r2SCAN+rVV10 gives HfZrSi₂O₈ [I-4] (remark: doubtful: it includes the strain energy of another functional's geometry) an enthalpy of formation of -3.44 eV atom⁻¹.
DFT (r2SCAN) predicts that a (010)-oriented FeB-type LaSi surface (5.9 Å thick layer) has a D(E) averaged from about 0.2 eV below to about 0.2 eV above EF of 0.957 states/eV per atom.
DFT (PBE) predicts that a (001)-oriented trirutile-type Li₂TiF₆ surface (9.1 Å thick layer) has a conduction band minimum below the vacuum level of 3.85 eV.
DFT (PBE) gives Sn₃Ge₆Se₄S₂Te₃ [Cm] an enthalpy of formation of -0.22 eV atom⁻¹.
PET-OMAD-S+D3(BJ) (machine-learned potential) gives a sheet of 1T-HfS2 [P-3m1] (4 layers) an energy of cleavage of 0.69 J m-2.
DFT (LDA) gives a (010)-oriented In₂AlAs₂Sb surface [Imm2] (6.5 Å thick layer) (remark: doubtful) a work function Φ of 4.87 eV.
DFT (r2SCAN) predicts that a (100)-oriented In₃Ga₂AlP₆ surface [C2] (6.0 Å thick layer) has a surface energy of 0.82 J m-2.
DFT (PBE) gives half-Heusler NiMnSb [F-43m] a D(E) averaged from about 0.2 eV below to about 0.2 eV above EF of 0.250 states/eV per atom, a ⟨vF⟩ of 7.982 10⁵ m/s, a spin polarisation of the electronic states near the Fermi level of 94.44 % and a maximum spin magnetic moment on a single atom of 3.690 μ_B. When it is measured, the ordered moment is 3.85 μB (half-Heusler, for Mn, spin moment only, XMCD sum rules).
DFT (PBE) predicts that a neutral Ge-on-Si antisite (site 2 of 10) in Ge2Si5 [Cm] (42-atom cell, Si-rich) (remark: doubtful: it includes the strain energy of another functional's geometry) has an E_f of 0.02 eV.
DFT (PBE) predicts that the (11-20) surface of WMoN2 [P3m1] (5.9 Å film) has a surface energy of 1.23 J m-2.
DFT (PBE) gives a neutral O vacancy in Ba2OTe [C2/m] (under +0.75% of biaxial strain in the (11-20) plane (on the ordered crystal's own axes), 36-atom cell, from the pure elements) (remark: doubtful) an E_f of 4.94 eV.
DFT (PBEsol) predicts that a (11-20)-oriented KCrS₂ surface [R-3m] (3.6 Å thick layer) has an average distance from each atom to its closest neighbor of 2.492 Å, a geometric slab thickness excluding atomic radii of 2.584 Å and a minimum interatomic distance of 2.264 Å.
PBE+D3(BJ) gives CdSn₅O₆ [Pmm2] an enthalpy of formation of -1.24 eV atom⁻¹.
DFT (r2SCAN) gives Li₂AgIn₂ [R3m] a mass density of 6.135 g cm⁻³, an average distance from each atom to its closest neighbor of 2.830 Å, a lattice parameter a of 4.739 Å, a cell length c of 14.67 Å, an average distance d_avg from Li to the 8 nearest atoms of 2.924 Å and an average distance d_avg from Ag to the 8 nearest atoms of 2.869 Å.
DFT (PBEsol) predicts that the (101) surface of Th3Si2 [P4/mbm] (5.4 Å film) has a D(E) averaged from about 0.2 eV below to about 0.2 eV above EF of 1.229 states/eV per atom.
hybrid DFT (HSE06) gives the (11-20) surface of CdHgSTe [P3m1] (8.7 Å film) a calculated smallest direct gap of 1.918 eV.